Calculated properties

DFT-r2SCAN gives an O atom (bonded to 2 In and 2 Zn; 3.79 Å from the defect) at interstitial H (charge -1; as H on metal; nearest metals Zn at 1.7 Å, Zn at 1.8 Å, Zn at 2.8 Å, Zn at 3.1 Å and In at 3.5 Å) in amorphous InZnO_x (In/Zn = 1/1) (remark: not checked against measurements; a learned potential made the glass; usually not the lowest form at this charge; without the cell's charged background, about 0.2 eV higher per unit of positive charge; with the core hole its sign may differ) an initial-state O 1s binding-energy shift (relative to its element's mean in the defect-free film) of -0.02 eV and an initial-state O 1s binding-energy shift (relative to the same atom without the defect) of -0.03 eV.
r²SCAN with HSE06 band edges predicts that Au on Zr's site in Pb2ZrTiO6 (R3m) has a zero phonon line (electron capture at charge +1) of 2.49 eV, a relaxation energy (electron capture at charge +1) of 1.20 eV, a mean phonon energy (electron capture at charge +1) of 63 meV, a classical barrier to nonradiative capture (electron capture at charge +1) of 0.35 eV and an emission width at 300 K (electron capture at charge +1) of 0.71 eV.
binary-encounter-Bethe (BEB) theory on G0W0 levels//ωB97X-D3(BJ) predicts that gaseous HfCp2(OH) (name: bis(cyclopentadienyl)(hydroxo)hafnium) (remark: not checked against measurements) has a total electron-impact ionization cross section at 50 eV of 30.8 Å², a total electron-impact ionization cross section at 70 eV of 32.1 Å², a total electron-impact ionization cross section at 100 eV of 30.9 Å², a total electron-impact ionization cross section at 200 eV of 24.3 Å², a total electron-impact ionization cross section at 500 eV of 14.2 Å² and a total electron-impact ionization cross section at 1000 eV of 8.57 Å².
DFT-PBEsol predicts that the band of the antisymmetric Mo-Cl stretch of Cl bonded to Mo (one mode per cell) at the reacting site after the step N-MoCl4* + NH3 → N-MoCl3(NH2)* + HCl (earlier: MoCl5 binds at N-H and loses Cl as HCl; one surface proton had also moved) on (0001) surface of β-Si$_3$N$_4$ bearing 6.0 NH$_2$ and 6.0 NH per square nanometer (1.5 nm² supercell) (remark: not checked against measurements; the product may have lower forms; less sure, as it couples to atoms that were held) has an infrared intensity (per cell, field normal to the surface) of 0.3 km/mol.
optB88-vdW//rev-vdW-DF2 gives adsorbed Ti(CH$_3$)Cl$_3$ on the Si-terminated (111) surface of C54-phase TiSi$_2$ at a CH$_3$ precoverage of 8.8 nm⁻² (1.36 nm² surface supercell) (remark: the same calculation in rev-vdW-DF2 missed its lab check on clean surfaces; the surface itself rearranges; an adsorbed state may be short-lived; it may split as it lands; may include a further rebuilding of the surface) an adsorption energy (negative if bound) of -0.58 eV.
r²SCAN+rVV10//rev-vdW-DF2 gives the dissociation of adsorbed CH$_4$ into adsorbed CH$_3$ and H on Al(CH$_3$)-precovered Al/Co-terminated CoAl(110) (6.6 Al(CH$_3$)/nm²) (0.91 nm² surface supercell) (remark: the same calculation in rev-vdW-DF2 missed its lab check on clean surfaces' barriers; the layer rearranges into a higher form than its reference, and a lower one may exist; the barrier may be too high, as the path starts above the reactants' lowest state; the slab's lower magnetic state isn't used) a reverse activation barrier from the separately adsorbed products of 0.62 eV.
DD-PBE0 on HSE06 geometries predicts that Os on Ti's site in tetragonal SrTiO3 (I4/mcm) (charge +3, spin 1/2, about C1 symmetry, nucleus: O with 1 Os at 1.82 Å, 1 Ti at 2.22 Å and 2 Sr at 2.77 to 2.82 Å, 1.82 Å from the atom with the most spin) (remark: some of the distortion may be the host's own) has an isotropic ¹⁷O hyperfine coupling a of 1.47 MHz, an axial ¹⁷O hyperfine coupling b (A∥ = a + 2b) of -2.03 MHz, a quadrupole coupling eQVzz/h of ¹⁷O of -1.16 MHz and a net spin on the atom (in its Voronoi cell) of -0.022 electrons.
DFT-r2SCAN predicts that an O atom (bonded to 3 Ga; 3.23 Å from the defect) at an O vacancy with one H 3.9 Å away (charge +1; as H on metal; the missing O was bonded to 3 Ga; the metals nearest to the vacant site are Ga at 1.8 Å, Ga at 2.1 Å, Ga at 2.4 Å, Ga at 2.9 Å and Ga at 3.2 Å) in amorphous Ga-Zn oxide (Ga:Zn = 5:1) (remark: not checked against measurements; a learned potential made the glass; without the cell's charged background, about 0.2 eV higher per unit of positive charge; with the core hole its sign may differ) has an initial-state O 1s binding-energy shift (relative to its element's mean in the defect-free film) of -0.18 eV and an initial-state O 1s binding-energy shift (relative to the same atom without the defect) of -0.24 eV.
r²SCAN-D4//ωB97X-D3(BJ) predicts that the gas-phase dissociative ionization e⁻ + Cr(CO)4(NCMe) → Cr(CO)4 + MeCN⁺ + 2 e⁻ (NCMe: acetonitrile) (remark: not checked against measurements) has a thermochemical threshold energy at 0 K of 13.20 eV.
DFT-r2SCAN gives the Li–Ga complex (Li$_{i}$–Ga$_{Ge}$) in Ge (at the measured lattice, charge 0, atom: Ge with 3 Ge at 2.44 to 2.48 Å, 1 Ga at 2.47 Å and 1 Li at 2.78 Å, 2.5 Å from the defect) a Bader charge of Ge (ground state) of -0.17 e and a change in the Bader charge of Ge (from the perfect crystal) of -0.17 e.
DFT-r2SCAN predicts that an O atom (bonded to 2 In and 2 Zn at 2.00 to 2.14 Å) in amorphous 2:1:3 indium-gallium-zinc oxide (non-defective cell, melt-quench realization 7) (remark: such values missed their lab check; a learned potential made the glass; the sign means little, as η is near 1) has a quadrupole coupling C_Q of ¹⁷O of 2.92 MHz and a field-gradient asymmetry η of 0.97.
DFT-HSE06 predicts that substitutional Ni on the Zn site (NiZn) in cubic ZnS (spin state with total moment 2 μB for defect charge 0 and 1 μB for defect charge -1) (remark: such values missed their lab check) has a relaxation energy (charge 0, from the geometry of charge -1) of 0.26 eV, a Huang Rhys factor (charge 0, from the geometry of charge -1) of 11, an effective phonon energy (charge 0, along the 0/-1 configuration coordinate) of 20 meV, a relaxation energy (charge -1, from the geometry of charge 0) of 0.25 eV, a Huang Rhys factor (charge -1, from the geometry of charge 0) of 10 and an effective phonon energy (charge -1, along the 0/-1 configuration coordinate) of 20 meV.